pristine (101) facet of anatase TiO2, C atom (bonded to 3 H and C; one of 2 alike) of intact adsorbed acetone, 0.86 nm⁻² coverage | PBEsol ΔSCF on r2SCAN+rVV10 geometries | core-level C 1s binding energy (from the vacuum level of the adsorbate-free surface, calibrated to one measured line) 291.02 eV
gaseous WI, name: tungsten monoiodide | binary-encounter-Bethe (BEB) theory on G0W0 levels//ωB97X-D3(BJ) (remark: not checked against measurements) | total electron-impact ionization cross section at 50 eV 13.2 Å² | total electron-impact ionization cross section at 70 eV 12.9 Å² | total electron-impact ionization cross section at 100 eV 11.8 Å² | total electron-impact ionization cross section at 200 eV 8.64 Å² | total electron-impact ionization cross section at 500 eV 4.81 Å² | total electron-impact ionization cross section at 1000 eV 2.85 Å²
clean TiN(100) surface, Si atom (bonded to 4 O, and to N of the surface) of intact adsorbed Si(OEt)4, 0.86 nm⁻² coverage | r2SCAN ΔSCF on r2SCAN+rVV10 geometries (remark: not checked against measurements; the hole is probably overscreened in this small cell) | core-level Si 2p3/2 binding-energy shift (relative to Si bonded to 4 O in gaseous Si(OEt)4, after adding the adsorbate-free surface's work function) -1.64 eV | final-state (screening) part of the Si 2p3/2 shift (relative to Si bonded to 4 O in gaseous Si(OEt)4, after adding the adsorbate-free surface's work function) -2.59 eV
HBr* → Br* + H* bond scission on Si-terminated NbSi2 (10-12) pre-covered with 6.5 Br nm⁻², in-plane cell area 1.53 nm² | rev-vdW-DF2 (remark: the surface itself rearranges) | Br-H distance in the transition state (breaking bond) 1.53 Å | magnitude of the transition state's imaginary frequency (rigid slab) 400 cm-1 | net Bader charge on the adsorbate in the transition state -0.11 e | zero-point correction to the forward barrier -0.06 eV
gaseous trimethylsilane (SiHMe3), Si atom (bonded to H and 3 C), isolated, in vacuum | CCSD(T) with a fixed core hole on r2SCAN+rVV10 geometries | core-level Si 2p3/2 binding-energy shift (relative to Si bonded to 4 H in gaseous SiH4) -1.10 eV
O interstitial near the o-Hf0.5Zr0.5O2(100)/a-SiO2 interface, 0.4 Å into the orthorhombic Hf0.5Zr0.5O2 from interface 2, bonded to 1 Hf + 1 Si + 1 Zr at charge +2, bonded to 1 Hf + 1 Si + 1 Zr at charge -2 | HSE06 (remark: one site in one model; the defect moves or rebonds away from this site; this method missed its lab check) | isotropic O-17 hyperfine coupling of the atom with the most spin (charge state -1) -109.2 MHz
wurtzite Zn0.67Mg0.33O with Be on 4.17% of the cation sites, stress-free, one quasi-random Zn30Mg16Be2O48 cell, single domain | r²SCAN (remark: the same calculation in r2SCAN+rVV10 missed its lab check) | piezoelectric constant d33 13.3 pm/V | piezoelectric constant d31 -6.2 pm/V | piezoelectric constant d15 -9.9 pm/V | piezoelectric constant d33,f of a clamped film (along c) 6.85 pm/V
aluminum interstitial in amorphous GeS2, net charge +3, Fermi energy at midgap, cell average over ground-state sites | r²SCAN (remark: not checked against measurements; a learned potential made the glass; charge or spin leaves the guest in some cells; the guest binds to a flaw of the glass in some cells) | solution energy (against bulk Al) 0.61 eV | solution energy (against a free Al atom) -2.98 eV
GaAs (110) surface, otherwise clean, reaction H* + H* → H2(g) (recombinative desorption) at two bonded surface atoms (Ga-H and Bi-H), A = 1.35 nm² per surface cell | r2SCAN+rVV10 (remark: this method missed its lab check on barriers) | activation barrier 0.68 eV | reverse barrier (from the adsorbed products) 1.21 eV
alpha-cristobalite SiO2 (101) surface carrying 4.9 × 10¹⁴ single silanols/cm², band of the antisymmetric deformation of CH3 bonded to Si (4 modes per cell) at the reacting site after the step O-H* + SiMe3(NC4H8) → O-SiMe2(NC4H8)* + CH4, in-plane cell area of 1.6 nm² | PBEsol (remark: such values missed their lab check in r2SCAN+rVV10; the product may have lower forms) | harmonic wavenumber (intensity-weighted mean) 1383 cm-1
amorphous mixed oxide of indium, gallium and zinc in the atomic proportions 1:2:1, O atom (bonded to 2 In and 2 Ga; 2.81 Å from the defect) at interstitial H (charge -1; as H on metal; nearest metals In at 1.7 Å, Ga at 1.8 Å, Ga at 2.5 Å, Zn at 3.1 Å and Ga at 3.4 Å) | LAK on r2SCAN geometries (remark: such values missed their lab check; a learned potential made the glass; usually not the lowest form at this charge; includes a lasting rearrangement of the glass) | quadrupole coupling C_Q of ¹⁷O -1.68 MHz
InGaZnO4 with an amorphous structure, In atom (neighbours O at 2.15, 2.17, 2.19, 2.40 and 2.59 Å; H at 1.71 Å; nearest metal Zn at 3.00 Å; 1.71 Å from the defect) at an O vacancy holding one H (charge -1; as H on metal; the missing O was bonded to 1 In and 2 Ga; nearest metals Ga at 1.7 Å, Ga at 1.8 Å, In at 2.4 Å, Zn at 2.8 Å and Zn at 3.2 Å) | HSE06 ΔSCF on r2SCAN geometries (remark: not checked against measurements; a learned potential made the glass; metals trap two of the electrons, and in HSE06 such forms are almost never as stable as charge +1; without the cell's charged background, about 0.2 eV higher per unit of positive charge) | core-level In 3d binding-energy shift (relative to its element's mean in the defect-free film) -0.29 eV
AlH(CH3)2* → Al(CH3)2* + H* on NiAl(110), Al/Ni termination, 2.4 OCH(CH3)CH2NMe2 per nm² precoverage, 1.64 nm² cell, dmap: 1-dimethylamino-2-propoxide | optB88-vdW//rev-vdW-DF2 (remark: the same calculation in rev-vdW-DF2 missed its lab check on clean surfaces' barriers; the layer has a lower arrangement that the search missed; any barrier to entering the layer is left out; only an estimate, as no saddle converged; the top lies below the separated reactants or products) | energy of the transition state relative to the gas-phase reactant -1.82 eV
a-GaZnO (Ga:Zn = 1:5), Zn atom (bonded to 4 O; 3.76 Å from the defect) at interstitial H (charge -1; as H on metal; nearest metals Zn at 1.6 Å, Zn at 1.7 Å, Zn at 2.8 Å, Zn at 3.1 Å and Zn at 3.2 Å) | r²SCAN (remark: not checked against measurements; a learned potential made the glass; usually not the lowest form at this charge; includes a lasting rearrangement of the glass; without the cell's charged background, about 0.2 eV higher per unit of positive charge; with the core hole its sign may differ) | initial-state Zn 1s binding-energy shift (relative to its element's mean in the defect-free film) 0.23 eV | initial-state Zn 1s binding-energy shift (relative to the same atom without the defect) -0.23 eV
surface reaction SiH2Br2_ads → SiHBr2_ads + H_ads on single-crystal W(110) | harmonic transition-state theory on RPBE//rev-vdW-DF2 (remark: it probably has a faster way to split; the saddle is mainly another motion than the bond's breaking; further bonds break past the saddle) | log10 of the forward rate constant in s⁻¹ (200 °C) 10.5 | log10 of the forward rate constant in s⁻¹ (300 °C) 10.9 | log10 of the forward rate constant in s⁻¹ (400 °C) 11.2 | log10 of the backward rate constant in s⁻¹ (300 °C, per site at unit coverages) 7.2 | log10 of the reaction probability per collision from the gas (300 °C) 0.0
bare Co(0001), Al atom (bonded to C and Cl, and to 3 Co of the surface) of intact adsorbed AlMe2Cl, coverage 1.19 per nm² | r2SCAN ΔSCF on r2SCAN+rVV10 geometries (remark: not checked against measurements; partly dissociated, with a bond stretched by over 18%; at best metastable, as a reacted form is lower) | core-level Al 2p3/2 binding-energy shift (relative to Al bonded to 2 C and Cl in gaseous AlMe2Cl, after adding the adsorbate-free surface's work function) -2.28 eV | initial-state part of the Al 2p3/2 shift (relative to Al bonded to 2 C and Cl in gaseous AlMe2Cl, after adding the adsorbate-free surface's work function) 0.83 eV | final-state (screening) part of the Al 2p3/2 shift (relative to Al bonded to 2 C and Cl in gaseous AlMe2Cl, after adding the adsorbate-free surface's work function) -3.11 eV
MoCl4* dissociation into MoCl3* and Cl* on Si-terminated Mo3Si(110) with 14.8 preadsorbed H atoms per nm², in-plane cell area 1.35 nm² | harmonic transition-state theory on RPBE//rev-vdW-DF2 (remark: the saddle has no imaginary mode on a rigid slab; the layer rearranges into a higher form than its reference, and a lower one may exist; may be too fast, as any rise to the separated fragments isn't counted) | log10 of the reaction probability per collision from the gas (300 °C, if the layer doesn't block it) -1.8
SiHCl3 on Si-terminated C54 TiSi2(111) with preadsorbed N(CH3)2 (3.7 nm⁻²), in-plane cell area 1.36 nm² | rev-vdW-DF2 (remark: this method missed its lab check on clean surfaces; a pose with a barely broken bond is lower; an adsorbed state may be short-lived) | change in adsorption energy from the clean surface (positive if weaker) -0.02 eV
gas-phase protolysis NbCp(CO)4 + CH3OH → Nb(CH3O)(CO)4 + CpH | ωB97X-D3(BJ) | activation entropy at 298 K and 1 bar (from separated reactants, singlet path) -164.4 J/(mol K) | zero-point contribution to the activation enthalpy (from separated reactants, singlet path) -10.5 kJ/mol
Mn_Mo with adjacent adsorbed H in monolayer 2H-MoTe2 without substrate | r2SCAN+rVV10 + SOC (remark: the same atoms are lower as another defect; such values missed their lab check) | transition level above valence band (+1/0) 0.08 eV | transition level below conduction band (+1/0) 0.96 eV | transition level relative to the vacuum level (+1/0) -4.87 eV | transition level above valence band (0/-1) 0.64 eV | transition level below conduction band (0/-1) 0.40 eV | transition level relative to the vacuum level (0/-1) -4.31 eV
amorphous In-Ga-Zn oxide (In:Ga:Zn = 2:3:1), O atom (neighbours Ga at 1.79 Å (which has 4 O), In at 2.01 Å (5 O), Zn at 2.03 Å (5 O); 2.15 Å from the defect) at an O vacancy holding one H (charge +1; as H on metal; the missing O was bonded to 2 In and 2 Ga; nearest metals In at 2.1 Å, Ga at 2.2 Å, Ga at 2.4 Å, In at 2.5 Å and Zn at 2.9 Å) | LAK on r2SCAN geometries (remark: such values missed their lab check; a learned potential made the glass) | quadrupole coupling C_Q of ¹⁷O -4.09 MHz | field-gradient asymmetry η 0.80
a-Si3N4 surface at coverages of 4.3 nm⁻² for NH2 and 4.3 nm⁻² for NH, etch step (*N)2(*NH)Si(NH2) + HF(g) → (*N)2(*NH)SiF + NH3(g) (HF replacing NH2), Si site with initial Si-N bond lengths of 1.71, 1.71, 1.81 and 1.85 Å, cleavage of the 1.71 Å bond, 1.16 nm² surface cell | rev-vdW-DF2//r2SCAN+rVV10 (remark: not checked against measurements; a proton is already shared or passed in the adsorbed state; one patch of a glass that a learned potential made; one site of one small amorphous model; the surface is metastable, as it has a lower form) | adsorption energy before reaction (negative if bound) -0.92 eV
bixbyite In2O3 (Ia-3), Ti on In's site next to interstitial O, charge +2, spin 1/2, on the In site with 6 O at a mean 2.19 Å, about C1 symmetry, nucleus: In with 6 O at 2.09 to 2.27 Å, 2.27 Å from the atom with the most spin | DD-PBE0 on HSE06 geometries (remark: the isotropic part lacks core polarization) | isotropic ¹¹⁵In hyperfine coupling a -19.2 MHz | axial ¹¹⁵In hyperfine coupling b (A∥ = a + 2b) 0.66 MHz
adsorbate-free Ir(111), band of the antisymmetric N-C stretch of CH3 bonded to N (mixed with the rock of CH3 bonded to N; the higher in wavenumber of 2 such; 3 modes per cell) at the reacting site after the step Hf(NMe2)4 → Hf(NMe2)3* + NMe2*, in-plane cell area of 1.0 nm² | PBEsol (remark: not checked against measurements; the product may have lower forms) | infrared intensity (per cell, field normal to the surface) 7.7 km/mol
rhombohedral AlLaO3 (R-3c), Rh replacing La | r²SCAN (remark: the spin is unsure) | local moment on the Rh atom (charge -1, in its PAW sphere) 0.82 μB | local moment on the Rh atom (charge -2, in its PAW sphere) 1.76 μB | local moment on the Rh atom (charge -3, in its PAW sphere) 1.01 μB
OH-terminated m-HfO2(-111) (terminal OH: 2.3 nm⁻², bridging OH: 2.3 nm⁻²), surface Hf atom (bonded to 6 O, and to O of the adsorbate; 1.6 Å below the adsorbate-free surface's top heavy atom; one of 2 alike) beside intact adsorbed SO2, 0.76 nm⁻² coverage | r2SCAN ΔSCF on r2SCAN+rVV10 geometries (remark: its lab check passed, but had no case like this; its calibration, in a metal, may not carry over; less sure for a transition metal in a compound) | core-level Hf 4f7/2 binding energy (from the vacuum level of the adsorbate-free surface, calibrated to one measured line) 21.63 eV
fluorinated MgO(111), with 13.1 bridging F per nm², recoil ejection of MgF3 from the surface, outward-normal kick to the whole MgF3 group incl. shared ligands, 3 Mg-O and 6 F-Mg bonds to the surface, Mg 0.96 Å below the highest atom, 0.91 nm² cell, 0 K | r2SCAN molecular dynamics (remark: not checked against measurements; it probably comes clear as an ion, and the cost of making it neutral is counted) | outward kinetic energy left to the MgF3 once it has escaped (estimated after a recoil of 19.11 eV) 1.10 eV
amorphous-phase ZnSnO3, reaction Zn-O + H2 → Zn-H + H-O of one molecule with one Zn-O bond, at one representative 1.99 Å Zn–O bond, attacked Zn coordinated by 4 O, leaving O by 4 Zn at 90°, 109° and 113° to that bond | PBE0-D3(BJ) on r2SCAN+rVV10 geometries (remark: a learned potential made the glass) | calculated gap of the cell at Γ (before the molecule comes) 3.16 eV | calculated gap of the cell at Γ (with the molecule beside it, before it reacts) 3.23 eV
GaN, Mn replacing Ga paired with P replacing N, charge +1, spin 3/2, about Cs symmetry, nucleus: Mn with 3 N at 1.88 to 1.89 Å and 1 P at 2.21 Å, part of the defect and with the most spin | DD-PBE0 on HSE06 geometries (remark: transition-metal guests' couplings missed their lab check; the orbital term is left out, and may be large) | isotropic ⁵⁵Mn hyperfine coupling a -70.4 MHz | axial ⁵⁵Mn hyperfine coupling b (A∥ = a + 2b) -8.91 MHz
Rh(C2H4)2(C5H7O2) on C2H5-precovered Rh(111) (5.1 C2H5 per nm²), 1.57 nm² cell, acac: acetylacetonate | optB88-vdW//rev-vdW-DF2 (remark: the same calculation in rev-vdW-DF2 missed its lab check on clean surfaces) | adsorption energy (negative if bound) -0.96 eV
CoSi2 (Fm-3m), interstitial Ti next to a vacancy of Co, in a hole beside the vacant site | RPBE + defect scattering theory (remark: not checked against measurements; probably only metastable against splitting into two defects) | residual resistivity in the dilute limit 16.3 μΩ cm per at.%
clean AlN(10-10), band of the Al-N stretch of N bonded to Al and two C (one mode per cell) at the reacting site after the step Hf(NMe2)4 → Hf(NMe2)3* + NMe2*, in-plane cell area of 0.9 nm² | HSE06-D3(BJ) (remark: not checked against measurements; this method's intensities are noisy here, and weak ones by twofold or more; the product may have lower forms; less sure, as it couples to atoms that were held) | infrared intensity (per cell, field normal to the surface) 3.1 km/mol